{"formula": "Rb6InP3S14", "sg": "C2/c", "case": "hydrogen interstitial (H_i)", "xc": "r2SCAN+rVV10 with HSE06 band edges", "no. of unpaired e⁻ (charge +1)": 0.00, "no. of unpaired e⁻ (charge 0)": 1, "no. of unpaired e⁻ (charge -1)": 0.00}
{"formula": "LaRhSn2", "sg": "Cmcm", "case": "dilute Zr solute", "xc": "DFT (r2SCAN)", "remark": "it replaces Sn; with a chemical potential of -0.56 eV for the replaced atom", "enthalpy of solution from the pure element [eV]": -0.70}